Within PBEsol ΔSCF on HSE06 geometries, an O atom (bonded to 2 Si at 1.59 to 1.63 Å with an angle of 158°; 2.9 Å from the defect's centre; 1.8 Å into the amorphous SiO2 from the interface) at an O vacancy with added Cl (charge +1; 0.6 Å into the amorphous InGaZnO4 from the interface) in a stack of amorphous SiO$_{2}$ film on amorphous InGaZnO$_{4}$ (remark: atoms' shifts narrowly missed their lab check; one small model of the interface; includes a wider rearrangement of the stack; includes this model's interface dipole) is found to have a core-level O 1s binding-energy shift (relative to the mean line inside the amorphous InGaZnO4 without the defect) of 1.77 eV, an initial-state part of the O 1s shift (relative to the mean line inside the amorphous InGaZnO4 without the defect) of 0.20 eV and a final-state (screening) part of the O 1s shift (relative to the mean line inside the amorphous InGaZnO4 without the defect) of 1.57 eV.

A defect pair of a Ti substitutional on Hf and an O vacancy defect in monoclinic HfO$_{2}$ (P2$_{1}$/c, monoclinic) (charge +2, on the O site with 3 Hf at 2.04 to 2.14 Å, atom: O with 1 Ti at 1.90 Å and 2 Hf at 2.18 to 2.19 Å, 1.9 Å from the defect) was studied in PBEsol ΔSCF on r2SCAN geometries (remark: such values missed their lab check), where its core-level O 1s binding-energy shift (relative to the same site in the perfect crystal) equals 0.48 eV and its core-level O 1s binding-energy shift (relative to the mean over O's sites in the perfect crystal) equals 0.24 eV.

Within HSE06 ΔSCF on r2SCAN geometries, an O atom (neighbours Ga at 1.85 Å (which has 4 O), In at 2.02 Å (5 O), In at 2.13 Å (5 O)) in amorphous InGaZnO$_{4}$ quenched at 3 K/ps (pristine, quenched model 8) (remark: not checked against measurements; a learned potential made the glass) is found to have a core-level O 1s binding-energy shift (relative to its element's mean in the defect-free film) of 0.37 eV.

Within HSE06 ΔSCF, an O atom (bonded to 1 Sn at 1.97 Å, 1 In at 2.15 Å and 2 Zn at 2.15 to 2.25 Å; bonded to the added Sn; 3.6 Å into the amorphous InGaZn4O7 from the interface) at Sn on Zn's site with added H (charge +3; 3.3 Å into the amorphous InGaZn4O7 from the interface) in a stack of amorphous Al$_{2}$O$_{3}$ film on amorphous InGaZn$_{4}$O$_{7}$ (remark: atoms' shifts narrowly missed their lab check; one small model of the interface) is found to have a core-level O 1s binding-energy shift (relative to the same atom without the defect) of 1.60 eV.

Within r2SCAN ΔSCF on HSE06 geometries, an O atom (bonded to 2 Si at 1.64 to 1.69 Å with an angle of 144°; 3.4 Å from the defect's centre; 1.2 Å into the amorphous SiO2 from the Si/SiO2 interface at the channel's lower face) at a Si dangling bond (backed by three Si) (charge 0; spin moment 1 μB; 0.5 Å into the Si from the Si/SiO2 interface at the channel's lower face) in a stack of dielectric stack of HfO$_{2}$ on nitrided SiO$_{2}$ on the (001) surface of silicon (remark: atoms' shifts narrowly missed their lab check; one small model of the interface; the mean of any spin-split line) is found to have a core-level O 1s binding-energy shift (relative to the same atom without the defect) of -0.01 eV.

An O atom (bonded to 4 Ga at 1.87 to 2.16 Å; 5.4 Å into the β-Ga2O3 from the interface) in a stack of amorphous SiO$_{2}$ on the (010) surface of β-Ga$_{2}$O$_{3}$ was studied in PBEsol ΔSCF on HSE06 geometries (remark: atoms' shifts narrowly missed their lab check; one small model of the interface), where its core-level O 1s binding-energy shift (relative to the mean line inside the β-Ga2O3) equals 0.13 eV, its initial-state part of the O 1s shift (relative to the mean line inside the β-Ga2O3) equals 0.26 eV and its final-state (screening) part of the O 1s shift (relative to the mean line inside the β-Ga2O3) equals -0.13 eV.

An O atom (in a molecule with no bond to the surface; bonded to C and Si; accepting an H bond from O) of intact adsorbed SiMe3(OEt) on a-SiO$_{2}$ (4.1 OH/nm²) (surface concentration Γ = 0.69 nm⁻²) was studied in r2SCAN ΔSCF on r2SCAN+rVV10 geometries (remark: not checked against measurements; one small patch, and a learned potential made the glass; the surface is metastable, as it has a lower form), where its core-level O 1s binding-energy shift (relative to O bonded to C and Si in gaseous SiMe3(OEt)) equals 0.24 eV, its initial-state part of the O 1s shift (relative to O bonded to C and Si in gaseous SiMe3(OEt)) equals 1.05 eV and its final-state (screening) part of the O 1s shift (relative to O bonded to C and Si in gaseous SiMe3(OEt)) equals -0.81 eV.

Within r2SCAN ΔSCF on HSE06 geometries, an O atom (bonded to 4 Al at 1.83 to 2.01 Å; 2.2 Å from the defect's centre; 2.6 Å into the amorphous Al2O3 from the interface at the Ga face (0001) of Al0.25Ga0.75N) at an O vacancy (charge +2; 0.8 Å into the amorphous Al2O3 from the interface at the Ga face (0001) of Al0.25Ga0.75N) in a stack of (0001) Al$_{0.25}$Ga$_{0.75}$N capped with Al$_{2}$O$_{3}$ (remark: atoms' shifts narrowly missed their lab check; one small model of the interface; the glass has partly ordered) is found to have a core-level O 1s binding-energy shift (relative to the mean line inside the amorphous Al2O3 without the defect) of 2.03 eV.

An O atom (bonded to 1 H at 0.96 Å, 1 Si at 1.67 Å and 1 Zr at 2.32 Å; bonded to the added H; 0.9 Å into the amorphous SiO2 from the interface) at interstitial H (charge +1; 1.4 Å into the amorphous SiO2 from the interface) in a stack of orthorhombic Hf$_{0.5}$Zr$_{0.5}$O$_{2}$(100)/amorphous SiO$_{2}$ stack was studied in r2SCAN ΔSCF on HSE06 geometries (remark: atoms' shifts narrowly missed their lab check; one small model of the interface; the alloy is an ordered stand-in), where its core-level O 1s binding-energy shift (relative to the same atom without the defect) equals 3.37 eV.

Within RPBE ΔSCF on r2SCAN+rVV10 geometries, an O atom (in O2; bonded to O, and to 2 Rh of the surface) of reacted O3 (split into O (on Rh) and O2 (on Rh)) on bare Rh(111) (coverage 1.01 per nm²) (remark: not checked against measurements; other products may be lower) is found to have a core-level O 1s binding-energy shift (relative to O bonded to O in gaseous O3, after adding the adsorbate-free surface's work function) of -5.19 eV.

An O atom (bonded to 3 Al at 1.76 to 1.92 Å; 4.1 Å into the amorphous Al2O3 from the electrode's outer plane) in a stack of amorphous Al2O3 between TiN(001) electrodes was studied in r2SCAN ΔSCF (remark: atoms' shifts narrowly missed their lab check; one small model of the interface; the stack has a lower, rebuilt form; the shift's zero is unsure by a few tenths of an eV), where its core-level O 1s binding-energy shift (relative to the mean line 3 to 5.5 Å from the metal in the amorphous Al2O3) equals -0.48 eV.

An O atom (of a hydroxyl; neighbours In at 2.18 Å (which has 5 O), In at 2.28 Å (6 O), In at 2.38 Å (5 O); H at 0.977 Å; 0.98 Å from the defect) at interstitial H (charge +1; as a hydroxyl; nearest metals In at 2.6 Å, Ga at 2.6 Å, In at 2.7 Å, Ga at 2.8 Å and In at 2.8 Å) in amorphous In-Ga-Zn oxide (In:Ga:Zn = 2:1:1) was studied in r2SCAN ΔSCF (remark: a learned potential made the glass; without the cell's charged background, about 0.2 eV higher per unit of positive charge), where its core-level O 1s binding-energy shift (relative to its element's mean in the defect-free film) equals 1.74 eV.

Within HSE06 ΔSCF, an O atom (bonded to 1 Ga at 1.90 Å, 1 In at 2.13 Å and 1 Hf at 2.17 Å; 3.6 Å from the defect's centre; 1.9 Å into the amorphous In3GaZn2O8 from the interface) at N on O's site with added H (charge +2; 1.6 Å into the amorphous In3GaZn2O8 from the interface) in a stack of amorphous HfO$_{2}$ film on amorphous In$_{3}$GaZn$_{2}$O$_{8}$ (remark: atoms' shifts narrowly missed their lab check; one small model of the interface; includes a wider rearrangement of the stack; a lower structure may be missing) is found to have a core-level O 1s binding-energy shift (relative to the same atom without the defect) of 0.05 eV.

Within LAK ΔSCF on r2SCAN geometries, an O atom (bonded to 4 Hf at 2.11 to 2.27 Å; 3.3 Å into the amorphous HfO2 from the electrode's outer plane) in a stack of amorphous HfO$_{2}$ layer contacted on both sides by Ru(0001) (remark: atoms' shifts narrowly missed their lab check; one small model of the interface; the stack has a lower, rebuilt form; the shift's zero is unsure by a few tenths of an eV) is found to have a core-level O 1s binding-energy shift (relative to the mean line 3 to 5.5 Å from the metal in the amorphous HfO2) of 0.11 eV.

Within HSE06 ΔSCF on r2SCAN geometries, an O atom (neighbours Ga at 1.88 Å (which has 4 O), In at 2.21 Å (6 O), In at 2.22 Å (6 O), In at 2.36 Å (6 O)) in In-Ga-O in the amorphous phase (In:Ga at. ratio 1:1) (pristine, quenched model 3) (remark: not checked against measurements; a learned potential made the glass) is found to have a core-level O 1s binding-energy shift (relative to its element's mean in the defect-free film) of 0.46 eV.

An O atom (bonded to C, and to Si of the surface) of intact adsorbed hexafluoroacetylacetone (enol) on bare (100)-oriented silicon surface with asymmetric dimers in a primitive (2×2) pattern (surface concentration Γ = 0.85 nm⁻²) was studied in r2SCAN ΔSCF on r2SCAN+rVV10 geometries (remark: not checked against measurements), where its core-level O 1s binding-energy shift (relative to O bonded to C in gaseous Hhfac) equals -1.42 eV, its initial-state part of the O 1s shift (relative to O bonded to C in gaseous Hhfac) equals 0.26 eV and its final-state (screening) part of the O 1s shift (relative to O bonded to C in gaseous Hhfac) equals -1.68 eV.